First-principles data

DFT-PBEsol run on Rb3LuBrCl5 (P1) finished: formation energy from the elements = -2.13 eV/atom
DFT-HSE06 run on NbZrSnSe6 (R3) (remark: doubtful: it includes the strain energy of another functional's geometry) finished: formation energy from the elements = -0.88 eV/atom
DFT-PBEsol run on double perovskite Ba2ScNbO6 finished: formation energy from the elements = -3.23 eV/atom
DFT (LDA) run on Ti3Co2Ga3 (P-62m) finished: formation energy from the elements = -0.58 eV/atom
DFT-r2SCAN run on Ir4PdPt3 (I4/mmm) finished: formation energy from the elements = 0.14 eV/atom
SevenNet-l3i5 (machine-learned potential) run on SrMg2Pt (R3m) finished: formation energy from the elements = -0.55 eV/atom
DFT-HSE06 run on TiPtAu2 (Cmcm) (remark: doubtful: it includes the strain energy of another functional's geometry) finished: formation energy from the elements = -0.46 eV/atom
mBEEF run on KNaAl2Si2 (P4mm) finished: formation energy from the elements = -0.14 eV/atom
r2SCAN+SOC run on La6Sb2BiAs3 (C2) (remark: doubtful: it includes the strain energy of another functional's geometry) finished: formation energy from the elements = -1.63 eV/atom
rev-vdW-DF2 run on Mg6Ga2N (Fm-3m) finished: formation energy from the elements = -0.31 eV/atom
PET-OMAD-S (machine-learned potential) run on Al2SnTe (I-42d) finished: formation energy from the elements = -0.07 eV/atom
DFT-HSE06 run on SrLaLiSSe2 (Cmcm) finished: formation energy from the elements = -2.06 eV/atom
PET-OMat-S (machine-learned potential) run on ZnZr3 (P-6m2) finished: formation energy from the elements = -0.01 eV/atom
r2SCAN+D3(BJ) run on ZnInAsSe (R3m) (remark: doubtful: it includes the strain energy of another functional's geometry) finished: formation energy from the elements = -0.55 eV/atom
DFT-HSE06 run on SrPd2Zn (R-3m) finished: formation energy from the elements = -0.72 eV/atom
DFT-HSE06 run on SrZrAu2 (P4/mmm) finished: formation energy from the elements = -0.52 eV/atom
DFT-PBEsol run on MoTaNb2W4 (C2/m) finished: formation energy from the elements = -0.08 eV/atom
DFT-PBEsol run on Zr3Ti3Ge2P (P-62m) finished: formation energy from the elements = -1.02 eV/atom
DFT-HSE06 run on LiAgP2 (C2/m) finished: formation energy from the elements = -0.26 eV/atom
DFT (LDA) run on Ca2MgSe3 (P-3m1) finished: formation energy from the elements = -1.81 eV/atom
DFT (LDA) run on AlB3N2As2 (Cmm2) (remark: doubtful: it includes the strain energy of another functional's geometry) finished: formation energy from the elements = -0.15 eV/atom
r2SCAN+SOC run on Ta6MoRh (Cmmm) finished: formation energy from the elements = -0.20 eV/atom
r2SCAN+SOC run on SnPb5Si2 (I-4) (remark: doubtful: it includes the strain energy of another functional's geometry) finished: formation energy from the elements = 0.28 eV/atom
r2SCAN+SOC run on PdPtSb2 (P-3m1) finished: formation energy from the elements = -0.43 eV/atom
DFT (LDA) run on SrCaAg2 (Amm2) finished: formation energy from the elements = -0.31 eV/atom
DFT-PBEsol run on ScRh3C (Pm-3m) finished: formation energy from the elements = -0.54 eV/atom
DFT-PBEsol run on ordered TiSi0.5Ge0.5 (Cmmm) finished: formation energy from the elements = -0.58 eV/atom
DFT-PBEsol run on InGa4Al3Sb8 (R3m) finished: formation energy from the elements = -0.10 eV/atom
BLYP run on LaV2CoIr (Cmcm) (remark: doubtful: it includes the strain energy of another functional's geometry) finished: formation energy from the elements = -0.42 eV/atom
OFR2 run on CaSnTe2 (P4/mmm) finished: formation energy from the elements = -1.02 eV/atom
DFT-PBEsol run on Na2In2S3Se (C2) finished: formation energy from the elements = -0.85 eV/atom
r2SCAN+rVV10 run on MnPd5 (Cmmm) finished: formation energy from the elements = -0.28 eV/atom